When *CH3C(CH)OH → *CH2C(CH)OH + *H over Ru(10-15) is calculated with r²SCAN+rVV10//rev-vdW-DF2 (remark: the same calculation in rev-vdW-DF2 missed its lab check), the activation barrier from the adsorbed reactant is 0.47 eV.
We ran RPBE//rev-vdW-DF2 on the reaction Ti(C2H5)CpCl2* → Ti(C2H4)CpCl2* + H* on Al-terminated Al3Ti(110) (remark: a bond is so stretched that an adsorbate may be little more than its pieces; the barrier may be too low, as DFT didn't follow the whole path; the barrier may be far too high, as the path may not begin at the reactant's lowest pose) and found that its activation barrier from the adsorbed reactant is 0.81 eV.
We ran r²SCAN+rVV10//rev-vdW-DF2 on BCl* → B* + Cl* on Cu(111) (remark: the same calculation in rev-vdW-DF2 missed its lab check) and found that its activation barrier from the adsorbed reactant is 1.46 eV.
We ran RPBE//rev-vdW-DF2 on N2* dissociation to 2 N* on CN/Mo(110) at a coverage of 5.3 CN/nm² (supercell area of 1.12 nm²) (remark: the layer rearranges into a higher form than its reference, and a lower one may exist; the reactant is unbound in this method, so this means little) and found that its activation barrier from the adsorbed reactant is 0.79 eV.
When decomposition of adsorbed COH to adsorbed OH and adsorbed atomic carbon on Si-terminated CoSi2(111) is calculated with r²SCAN+rVV10//rev-vdW-DF2 (remark: the same calculation in rev-vdW-DF2 missed its lab check), the activation barrier from the adsorbed reactant is 1.08 eV.
We ran optB88-vdW//rev-vdW-DF2 on bond cleavage in adsorbed SiBr2Cl2 yielding SiBr2Cl* + Cl* on the Mo/Si termination of tetragonal MoSi2(110) (remark: the same calculation in rev-vdW-DF2 missed its lab check; the barrier may be too low, as DFT didn't follow the whole path) and found that its activation barrier from the adsorbed reactant is 0.36 eV and its energy of the transition state relative to the gas-phase reactant is -1.94 eV.
When *CH3CHCH → *CH3CCH + *H over Rh(211) is calculated with optB88-vdW//rev-vdW-DF2 (remark: the same calculation in rev-vdW-DF2 missed its lab check), the activation barrier from the adsorbed reactant is 0.50 eV.
We ran rev-vdW-DF2 on SiI3CH3* → SiI2CH3* + I* on the Si-terminated C54-TiSi2(111) surface (remark: this method missed its lab check) and found that its activation barrier from the adsorbed reactant is 0.27 eV and its energy of the transition state relative to the gas-phase reactant is -0.42 eV.
When SiCl3CH2CHCH2* → CH2CHCH2* + SiCl3* on Si-terminated RhSi(011) (MnP type, lattice parameters b < a < c) is calculated with rev-vdW-DF2 (remark: this method missed its lab check), the activation barrier from the adsorbed reactant is 1.27 eV and the energy of the transition state relative to the gas-phase reactant is 0.18 eV.
We ran optB88-vdW//rev-vdW-DF2 on conversion of adsorbed cyclo[CCCHCHCH] to adsorbed CCHCHCHC on CoAl(110) terminated by both Al and Co (remark: the same calculation in rev-vdW-DF2 missed its lab check) and found that its activation barrier from the adsorbed reactant is 0.48 eV.
We ran r²SCAN+rVV10//rev-vdW-DF2 on decomposition of adsorbed CCCC to adsorbed CCC and adsorbed atomic carbon on Si-terminated NbSi2(10-12) (remark: the same calculation in rev-vdW-DF2 missed its lab check; the surface itself rearranges) and found that its activation barrier from the adsorbed reactant is 1.63 eV.
When the decomposition of chemisorbed or physisorbed AlCl3 to surface-bound AlCl2 and Cl on Al/Ni-terminated NiAl(110) is calculated with optB88-vdW//rev-vdW-DF2 (remark: the same calculation in rev-vdW-DF2 missed its lab check), the activation barrier from the adsorbed reactant is 0.40 eV and the energy of the transition state relative to the gas-phase reactant is -1.33 eV.
When the reaction Ir(MeCp)(chd)* → Ir(cyclo[CH2CHCHCHCHCH])(MeCp)* + H* on Ir(111) precovered with 5.0 O per nm² (1.61 nm² cell, chd: 1,3-cyclohexadiene) is calculated with RPBE//rev-vdW-DF2 (remark: the reactant is unbound in this method, so this means little), the activation barrier from the adsorbed reactant is 0.03 eV.
We ran rev-vdW-DF2 on the reaction cyclo[CH2CH2CH2CH2CH2CH2CH2CH]* → cyclo[CH2CH2CH2CH2CH2CH2CHCH]* + H* on Si-terminated PtSi(011) (axes b < a < c) (remark: this method missed its lab check) and found that its activation barrier from the adsorbed reactant is 1.19 eV.
When bond scission in SiHBr2* yielding SiHBr* + Br* on Si-terminated TiSi(210) (axes chosen so that b < c < a) is calculated with optB88-vdW//rev-vdW-DF2 (remark: the same calculation in rev-vdW-DF2 missed its lab check), the activation barrier from the adsorbed reactant is 0.08 eV.
We ran r²SCAN+rVV10//rev-vdW-DF2 on the reaction NiCl* → Ni* + Cl* on Ni-terminated δ-Ni2Si(100) (axes b < a < c) (remark: the same calculation in rev-vdW-DF2 missed its lab check) and found that its activation barrier from the adsorbed reactant is 0.35 eV.